Within r²SCAN+D3(BJ)-ATM, In$_{5}$GaAs$_{3}$PSb$_{2}$ [P1, no. 1] (-1.2% isotropic strain within the (010) plane) is found to have a ΔE vs. the undeformed cell of 2.160 meV/atom and an avg. in-plane stress (+ = tension) of -1.015 GPa. Within PBEsol, InAl5As3P3 [P3m1] (-1% biaxial strain in the (0001) plane) is found to have a ΔE vs. the undeformed cell of 2.306 meV/atom and an avg. in-plane stress (+ = tension) of -1.671 GPa. MgZnSn$_{2}$As$_{4}$ [I$\bar{4}$, no. 82] (+2% isotropic strain within the (100) plane) was studied in r2SCAN, where its ΔE vs. the undeformed cell equals 5.060 meV/atom and its avg. in-plane stress (+ = tension) equals 1.499 GPa. Within PET-OMAD-S (machine-learned potential), YScIn$_{2}$N$_{4}$ [P4/mmm, no. 123] (+1.2% isotropic strain within the (001) plane) is found to have a ΔE vs. the undeformed cell of 3.543 meV/atom and an avg. in-plane stress (+ = tension) of 3.604 GPa. Within PBEsol+D3(BJ), MgTe [R3m, no. 160] (-0.5% isotropic strain within the (0001) plane) is found to have a ΔE vs. the undeformed cell of 0.311 meV/atom and an avg. in-plane stress (+ = tension) of -0.304 GPa. VGe$_{2}$ [I4/mmm, no. 139] (+1.8% [001]/[110] shear strain) was studied in PET-MAD-S 1.6 (machine-learned potential), where its ΔE vs. the undeformed cell equals 2.285 meV/atom and its σ$_{shear}$ equals 2.871 GPa. Within MEAM (force field), B2 CoFe [Pm$\bar{3}$m, no. 221] (-2.4% isotropic strain within the (110) plane) is found to have a ΔE vs. the undeformed cell of 19.74 meV/atom and an avg. in-plane stress (+ = tension) of -11.90 GPa. LiZnN [F$\bar{4}$3m, no. 216] (+1% strain along the [111] axis, no transverse cell relaxation) was studied in SCAN, where its ΔE vs. the undeformed cell equals 0.607 meV/atom and its σ (uniaxial, tension positive) equals 2.282 GPa. Within PET-OMat-S (machine-learned potential), IrPtSn$_{4}$ [P4/mmm, no. 123] (-0.8% isotropic strain within the (001) plane) is found to have a ΔE vs. the undeformed cell of 1.283 meV/atom and an avg. in-plane stress (+ = tension) of -1.100 GPa. Sn$_{2}$CN$_{4}$ [Aea2, no. 41] (uniaxially strained by +1.2% along [001]) was studied in BLYP, where its ΔE vs. the undeformed cell equals 0.687 meV/atom and its σ (uniaxial, tension positive) equals 0.896 GPa. Within MACE-MPA-0 (machine-learned potential), MnTe [Cmc2$_{1}$, no. 36] (uniaxially strained by +0.8% along [100]) (remark: doubtful) is found to have a ΔE vs. the undeformed cell of 0.203 meV/atom and a σ (uniaxial, tension positive) of 0.245 GPa. Within PBEsol, AgTlSe2 [R-3m] (+2.4% biaxial strain in the (11-20) plane) (remark: doubtful) is found to have a ΔE vs. the undeformed cell of 6.732 meV/atom. CdB2PbO6 [R-3] (+2.4% biaxial strain in the (10-10) plane, other dimensions held) was studied in r2SCAN, where its ΔE vs. the undeformed cell equals 11.06 meV/atom and its avg. in-plane stress (+ = tension) equals 6.120 GPa. arsenopyrite-type IrN$_{2}$ (uniaxially strained by -1.2% along [010]) was studied in r2SCAN, where its ΔE vs. the undeformed cell equals 3.533 meV/atom and its σ (uniaxial, tension positive) equals -10.46 GPa. Co$_{4}$CuAgAl$_{2}$ [Cmmm, no. 65] (+4.5% isotropic strain within the (001) plane) was studied in EAM (force field), where its ΔE vs. the undeformed cell equals 32.25 meV/atom and its avg. in-plane stress (+ = tension) equals 8.551 GPa. WCoPt [Imm2, no. 44] (uniaxially strained by -1% along [010]) was studied in PET-OMat-S (machine-learned potential), where its ΔE vs. the undeformed cell equals 0.648 meV/atom and its σ (uniaxial, tension positive) equals -1.386 GPa. Sc$_{2}$ZnSnO$_{6}$ [R3, no. 146] (uniaxially strained by -1% along [0001]) was studied in rigid-ion Morse (force field), where its ΔE vs. the undeformed cell equals 0.761 meV/atom and its σ (uniaxial, tension positive) equals -2.123 GPa. B1 GaN (uniaxially strained by +1% along [001]) was studied in PET-MAD-S 1.6 (machine-learned potential), where its ΔE vs. the undeformed cell equals 0.630 meV/atom and its σ (uniaxial, tension positive) equals 2.143 GPa. Within r2SCAN, VCoGe [P63/mmc] (-1.6% biaxial strain in the (0001) plane) is found to have a ΔE vs. the undeformed cell of 8.738 meV/atom and an avg. in-plane stress (+ = tension) of -7.060 GPa. HfSeH2 [R-3m] (-3% biaxial strain in the (0001) plane, other dimensions held) was studied in r²SCAN+D3(BJ), where its ΔE vs. the undeformed cell equals 20.05 meV/atom and its avg. in-plane stress (+ = tension) equals -9.045 GPa. Within r2SCAN, ordered Cd$_{0.6}$Hg$_{0.4}$Se [I$\bar{4}$m2, no. 119] (+2% strain along the [100] axis, no transverse cell relaxation) is found to have a ΔE vs. the undeformed cell of 2.707 meV/atom and a σ (uniaxial, tension positive) of 1.474 GPa. Within r2SCAN, AgSnSb [F-43m] (+2.25% uniaxial strain along [001]) is found to have a ΔE vs. the undeformed cell of 2.176 meV/atom and a σ (uniaxial, tension positive) of 1.121 GPa. Within r2SCAN, CGe2Si5 [I-42m] (+1.5% shear strain between [110] and [001]) is found to have a ΔE vs. the undeformed cell of 1.222 meV/atom and a σ$_{shear}$ of 1.478 GPa. β-Sn [I4$_{1}$/amd, no. 141] (-3.6% strain along the [100] axis, no transverse cell relaxation) was studied in GFN1-xTB (tight binding) (remark: doubtful), where its ΔE vs. the undeformed cell equals -86.66 meV/atom and its σ (uniaxial, tension positive) equals 5.355 GPa. Within r2SCAN, PbCdSn2Se4 [P2/m] (+0.8% biaxial strain in the (001) plane) is found to have a ΔE vs. the undeformed cell of 0.804 meV/atom and an avg. in-plane stress (+ = tension) of 0.598 GPa. Within r2SCAN, ordered Mg$_{0.5}$Hg$_{0.5}$O [R$\bar{3}$m, no. 166] (uniaxially strained by +2% along [1$\bar{1}$00]) is found to have a ΔE vs. the undeformed cell of 1.973 meV/atom and a σ (uniaxial, tension positive) of 2.594 GPa. Within PET-OMAD-S (machine-learned potential), Sr$_{2}$MgAlIn$_{2}$ [Cm, no. 8] (uniaxially strained by +0.75% along [010]) is found to have a ΔE vs. the undeformed cell of 0.016 meV/atom and a σ (uniaxial, tension positive) of 0.339 GPa. Within GFN1-xTB (tight binding), TiSi$_{3}$C$_{4}$ [P3m1, no. 156] (+2.4% strain along the [0001] axis, no transverse cell relaxation) is found to have a ΔE vs. the undeformed cell of 6.604 meV/atom and a σ (uniaxial, tension positive) of 7.679 GPa. In$_{2}$GaTe$_{3}$ [P$\bar{3}$m1, no. 164] (+2% biaxial strain in (0001), no Poisson relaxation) was studied in vdW-DF2 (remark: doubtful), where its ΔE vs. the undeformed cell equals 5.211 meV/atom. SiC [P4$_{2}$/mnm, no. 136] (+1.6% isotropic strain within the (001) plane) was studied in EDIP (force field), where its ΔE vs. the undeformed cell equals 6.698 meV/atom and its avg. in-plane stress (+ = tension) equals 5.959 GPa. Within BLYP, AlBN$_{2}$ [P$\bar{4}$m2, no. 115] (+1.5% biaxial strain in (110), no Poisson relaxation) is found to have a ΔE vs. the undeformed cell of 6.513 meV/atom and an avg. in-plane stress (+ = tension) of 8.233 GPa. BeGeN$_{2}$ [I$\bar{4}$2d, no. 122] (+1.6% biaxial strain in (100), no Poisson relaxation) was studied in PBEsol, where its ΔE vs. the undeformed cell equals 6.083 meV/atom and its avg. in-plane stress (+ = tension) equals 7.114 GPa.